Calculated properties

underdense amorphous InGaZnO₄ of density 5.24 g/cm³, hydroxyl's O at interstitial H (charge +1) by r²SCAN with half a core hole (remark: such values missed their lab check; a learned potential made the glass; some sites aren't minima in HSE06; some sites include a lasting rearrangement of the glass) -> O K-edge absorption onset shift relative to the same atom without the defect, maximum over 16 sites 2.75 eV, 1σ spread in the O K-edge onset shift across 16 sites 0.29 eV, site-averaged O K-edge onset shift ΔE_onset for O bonded to 1 Ga and 1 Zn (3 sites, relative to the same atom in the defect-free cell) 1.94 eV, site-averaged O K-edge onset shift ΔE_onset for O bonded to 2 In and 1 Zn (3 sites, relative to the same atom in the defect-free cell) 2.33 eV, site-averaged O K-edge onset shift ΔE_onset for O bonded to 1 In and 1 Ga (3 sites, relative to the same atom in the defect-free cell) 2.23 eV, site-averaged O K-edge onset shift ΔE_onset for O bonded to 1 In and 2 Zn (3 sites, relative to the same atom in the defect-free cell) 2.48 eV